First-principles data

Crystal, Symmetry, System, Theory, Remark, Result
"dissociative electron ionisation of an isolated TaCl4 molecule into TaCl3⁺, atomic chlorine and 2 outgoing electrons", -, -, ωB97M-V//ωB97X-D3(BJ), not checked against measurements, 0 K thermochemical threshold energy 11.96 eV
InGaZnO4 in a low-density amorphous state at 5.24 g/cm³, -, "Zn atom (bonded to 4 O; 2.54 Å from the defect) at interstitial H (charge -1; as a hydroxyl; nearest metals Zn at 2.5 Å, In at 2.7 Å, Zn at 2.7 Å, Ga at 3.0 Å and Zn at 3.2 Å)", LAK on r²SCAN geometries, "such values missed their lab check; a learned potential made the glass; metals trap two of the electrons, and in HSE06 such forms are almost never as stable as charge +1; includes a lasting rearrangement of the glass", electric quadrupole interaction constant C_Q(⁶⁷Zn) -26.2 MHz
bcc-Mo(110)/7-monolayer bcc-W(110)/bcc-Mo(110) stack, -, "listed from the bottom up, strained by up to 0.4%, close-packed rows parallel", DFT (r2SCAN), this method missed its lab check; an idealized interface, interfacial adhesion energy between the W and the upper Mo 6.57 J m⁻²
cubic nickel monoaluminide, Pm-3m, "Br at a vacancy trap on the Al sublattice, Br next to 8 Ni and 6 Al", DFT (r2SCAN), "not checked against measurements; the small cell strains the interstitial, raising its energy; the lone vacancy reconstructs, with one Ni atom moved from its own site to a site of Al", "E_b of interstitial Br to the vacancy (no ZPE, E_b > 0 for attraction) 5.56 eV; binding energy E_b between the vacancy and the Br interstitial (zero-point vibrations included, positive if binding is favourable) 5.59 eV"
bare anatase TiO2(101), -, "surface Ti atom (bonded to 5 O, and to Cl of the adsorbate; 0.6 Å below the adsorbate-free surface's top heavy atom) beside the adsorbed product of the step MoO2Cl2 → MoO2Cl* + Cl*, coverage 0.86 per nm²", r²SCAN ΔSCF on r²SCAN+rVV10 geometries, "its lab check passed, but had no case like this; the product may have lower forms; less sure for a transition metal in a compound", Ti 2p3/2 binding energy shift relative to the substrate peak 0.10 eV; initial-state contribution to the substrate-referenced titanium 2p3/2 binding-energy shift 0.07 eV; ΔBE_final(Ti 2p3/2) vs. substrate peak 0.03 eV
fluorite ceria, -, Cl(i), G0W0@r²SCAN + r²SCAN relaxation energies, a lower state may be missing; r2SCAN misplaces the host's 4f levels; the host's gap may be too narrow; a doubtful quasiparticle; not converged with the cell's size; not checked against measurements, E(+/3+) - E_VBM 0.93 eV
diamond cubic Si, Fd-3m, "B on Si's site next to a vacancy of Si, charge 0, spin 1/2, about Cs symmetry, nucleus: Si with 3 Si at 2.37 to 2.47 Å, 3.7 Å from the atom with the most spin, mean of 2 alike", hybrid DFT (HSE06), the isotropic part lacks core polarization, A_iso(²⁹Si) -46.1 MHz; b(²⁹Si) (A∥ = a + 2b) -3.00 MHz
adsorbate-free (111) surface of CoSi2 with Si/Co/Si as its top three atomic layers, -, "surface Co atom (bonded to H and 7 Si; 0.5 Å below the adsorbate-free surface's top heavy atom) beside adsorbed atomic H, coverage 0.91 per nm²", PBEsol ΔSCF on r²SCAN+rVV10 geometries, "its lab check passed, but had no case like this; its calibration, in a metal, may not carry over", cobalt 2p3/2 electron binding energy below the Fermi level after calibration against a single experimental peak 778.47 eV
pseudomorphic Au on Ir(111), -, 2 monolayers, r²SCAN+rVV10, -, "electron work function 5.45 eV; shortest adlayer–Ir(substrate) interatomic distance, first adlayer 2.89 Å; atoms-in-molecules (AIM) charge per atom of the first layer -0.02 e; absolute Hirshfeld spin moment per atom of the top layer 0.00 μB; ε_d − E_F (top layer) -3.92 eV"
superlattice of alternating (111) layers of rock-salt MgO and BeO, -, "2 and 1 cation planes in turn, stress-free, space group Pc", DD-PBE0 on r²SCAN+rVV10 geometries, not checked against measurements; the rock-salt cell is probably only metastable; the rock-salt cell is far from its ideal form; functionals give different space groups, calculated E_g 7.48 eV
reaction CHC* → CH* + C* on N-terminated ε-TaN(10-11), -, -, optB88-vdW//rev-vdW-DF2, the same calculation in rev-vdW-DF2 missed its lab check, E_a from the adsorbed reactant 2.35 eV
SiHBr adsorbed on Si-terminated ZrSi2(021) (axes c < a < b), -, -, rev-vdW-DF2, this method missed its lab check, E_f [SiH4(g)/HBr(g)/H2(g) reference] -1.70 eV
gaseous Ti(OEt), -, name: ethoxotitanium, binary-encounter-Bethe (BEB) theory on Hartree-Fock orbitals with an ωB97M-V threshold, not checked against measurements; Hartree-Fock's electronic state may differ from DFT's; a ground state's spin is unsure, electron-impact TICS at 50 eV 10.9 Å²; electron-impact TICS at 70 eV 11.4 Å²; electron-impact TICS at 100 eV 11.1 Å²; electron-impact TICS at 200 eV 8.89 Å²; electron-impact TICS at 500 eV 5.31 Å²; electron-impact TICS at 1000 eV 3.25 Å²
MoO2Cl2 on an initially clean (100) surface of MgO, -, "coverage 0.71 per nm², intact", r²SCAN+rVV10, a bond of the surface opens, "surface deformation energy 1.25 eV; adsorbate deformation energy 1.65 eV; interaction energy (E_int) of the distorted fragments, adsorbate and surface -4.73 eV; non-local van der Waals contribution to the adsorption energy -0.36 eV; change in zero-point energy upon adsorption 0.04 eV; highest harmonic wavenumber of the adsorbate 962 1/cm"
tetragonal yttrium nickel silicide (YNi2Si2), I4/mmm, "averaged over orientations, single crystal with fully diffuse surfaces", PBEsol + a Boltzmann size-effect model, not checked against measurements; its bulk resistivity comes from a calculation that missed its lab check, "ρ(295 K) of a square wire, w = h = 5 nm 39.1 μΩ-cm; ρ(295 K) of a square wire, w = h = 10 nm 28.2 μΩ-cm; ρ(295 K) of a square wire, w = h = 20 nm 22.7 μΩ-cm; ρ(295 K) of a square wire, w = h = 50 nm 19.5 μΩ-cm"
cubic gallium antimonide, -, W(Ga), r²SCAN+rVV10 with HSE06 band edges, an unsure finite-size correction, zero-phonon line for hole capture in charge state 0 0.46 eV; relaxation energy for hole capture in charge state 0 0.14 eV; average vibrational quantum for hole capture by a center of charge 0 16 meV; lower-bound estimate of the Huang–Rhys parameter S for hole trapping in charge state 0 9.0; classical NMP hole-capture barrier (initial charge state 0) 0.19 eV; photoluminescence linewidth at 300 K for recombination of a valence-band hole with the defect in charge state 0 0.20 eV